crystal & space group & system & method & remark & surface energy per unit area [J m⁻²] \\
\hline
Ge1 Mn1 Sc1 & P-62m, hexagonal & (10-10) facet, 11.3 Å film & DFT (r2SCAN) & doubtful & 1.69 \\